Simulation summary

According to r2SCAN, Ti2CO (C2/m) has a modulus of elasticity in shear of 160.9 GPa and an E-modulus of 394 GPa.

According to HSE06, Na2PS3 (C2/m) has a calculated energy gap of 3.9 eV.

According to r2SCAN+rVV10, cubic CsRbPb2I6 (Fm-3m, no. 225) has a magnetic moment per atom of 0.0 μB/atom.

At the r2SCAN+rVV10 level, CsTaS3 (Cmc21) shows a mass density of 4.88 g/cc, an energy above the convex hull of competing phases of -42 meV atom⁻¹ and a cohesive energy of 5.04 eV per atom.

According to r2SCAN+U, SrCo2PtO6 (P312) has a formation energy per atom of -1.5 eV per atom.

At the PBEsol level, Th2Pd2Sn (P4/mbm) shows a V/N of 23 Å³/atom.

According to r2SCAN, rhombohedral Co5Se6 (R-3, no. 148) has a max. atomic moment of 1.98 Bohr magnetons, a net magnetization of 0.05 T, a Fermi-level spin polarization magnitude of 23 % and an energy gain of the FM state over the most stable alternative spin configuration of -18 meV per magnetic atom.

At the PBE level, rhombohedral TaB2 (tantalum diboride) (R-3m, no. 166) shows a mass density of 11.41 g/cc, an energy above the convex hull of competing phases of -43 meV atom⁻¹, a cohesive energy of 7.54 eV per atom and a total DOS at the Fermi energy of 0.10 per eV per atom. Experimentally, TaB2 (AlB2 type, P6/mmm) has a density of 12.6 g/cm³ (X-ray density). Experimentally, TaB2 (P6/mmm) has a cohesive energy of 502.9 kcal/mol, or 7.269 eV per atom (derived from the formation enthalpy).

At the PBE level, orthorhombic LaNi5P3 (Cmcm, no. 63) shows a calculated energy gap of 0.0 eV.

At the r2SCAN level, trigonal RbNaBe2Sb2 (P-3m1, no. 164) shows a calculated energy gap of 1.0 eV.

According to r2SCAN, monoclinic Gd2Pd2Pt5 (C2, no. 5) has a max. atomic moment of 7.04 Bohr magnetons, a net magnetization of 1.02 T, a Fermi-level spin polarization magnitude of 4 % and an energy gain of the FM state over the most stable alternative spin configuration of 3 meV per magnetic atom.

According to r2SCAN, hexagonal Ca2Be3SiAs2 (P63/mmc, no. 194) has a mass density of 3.26 g/cc, an energy above the convex hull of competing phases of 48 meV atom⁻¹ and a cohesive energy of 3.87 eV per atom.

According to PBE, LiTa2WB6 (P-1) has a formation energy per atom of -0.5 eV per atom.

According to r2SCAN+U, Ba2CoO3 (Cmcm) has a max. atomic moment of 2.24 Bohr magnetons, a net magnetization of 0.00 T and an energy gain of the FM state over the most stable alternative spin configuration of -19 meV per magnetic atom.

According to HSE06, half-Heusler NaZnAs has a calculated E_g^dir of 0.68 eV.

According to r2SCAN+rVV10, orthorhombic FeNbTe2 (Pmna, no. 53) has a mass density of 7.11 g/cc, an energy above the convex hull of competing phases of 63 meV atom⁻¹, a cohesive energy of 4.52 eV per atom and a total DOS at the Fermi energy of 0.37 per eV per atom.